DFT results

Q: What does G0W0 with the Bethe-Salpeter equation (from r2SCAN) give for InVO2(SeO3)2 (Pm)?
A: The calculated G0W0+BSE optical gap is 2.47 eV, the energy of the lowest-lying direct excitonic state at the G₀W₀+BSE level is 2.47 eV and the calculated exciton binding energy included in the optical gap is 1.22 eV.

Task: estimate the DFT (r2SCAN) result for a (10-14) slab of karelianite (V2O3).
Answer: work function 4.36 eV
When V2O3 (R-3c) is measured, the work function is 4.9 eV (average for clean surface).

Q: What does hybrid DFT (HSE06) give for SrGeTeO6 (No. 149) (temperature: 300)?
A: The HSE06 κ_ph(300 K) along the crystallographic c axis from the Peierls–Boltzmann equation is 5.47 W/m·K.

Q: What does DFT (r2SCAN) give for Ti3NbIr2 (No. 65)?
A: The cell volume per atom is 15.4 Å^3/atom.

Task: estimate the r2SCAN+U result for CsMnFeF6 (No. 74).
Answer: bulk elastic modulus 49 GPa

Task: estimate the derived from AMSET without the carriers' screening of phonons (r2SCAN's bands fitted to HSE06's, with spin-orbit coupling), and from the phonons' Boltzmann equation (r2SCAN) result for orthorhombic Sr2Si (No. 62).
Answer: peak n-type ZT at 900 K with the lattice thermal conductivity scaled from 300 K 0.765

Q: What does Meep, on r2SCAN give for MnRh4In3 (No. 123)?
A: The image contrast of the mask's dense lines is 98.8 % and the mask's best-focus shift between two pitches is 6.0 nm.

Q: What does Boltzmann equation in PET-MAD, on a structure that the potential relaxed and DFT didn't give for SrSi2B2O8 (Pnma) (temperature: 300)?
A: The MLIP-BTE lattice thermal conductivity κ_L in the best-conducting direction at room temperature is 5.55 W/m·K, the smallest principal value of the MLIP-based BTE lattice thermal conductivity tensor at room temperature is 3.49 W/m·K, the κ_ph anisotropy ratio (max/min, 300 K, MLFF + BTE) is 1.59, the average fractional linewidth Γ/ω at room temperature from the phonon BTE with an ML potential is 1.35 %, the ratio of coherences' conductivity κ_C to total lattice thermal conductivity at room temperature (Boltzmann equation, machine-learned force field) is 12.52 % and the four-phonon scattering fraction for heat-carrying phonons at room temperature (BTE, MLIP) is 10.1 %.